DFT results

ordered Sr0.8Ca0.2S [I4/mmm]; r²SCAN+rVV10; B/G: 1.50; longitudinal sound velocity vL: 5.51 km/s; sound velocity vT (shear mode): 3.28 km/s; average speed of sound: 3.63 km/s; Debye temp.: 363 K; minimum phonon thermal conductivity: 0.76 W m⁻¹ K⁻¹
NdCoAsO [P4/nmm]; r²SCAN (remark: metallic, and in good metals electrons carry most of the heat); B/G: 1.92; longitudinal sound velocity vL: 4.89 km/s; sound velocity vT (shear mode): 2.71 km/s; average speed of sound: 3.02 km/s; Debye temp.: 352 K; minimum phonon thermal conductivity: 0.88 W m⁻¹ K⁻¹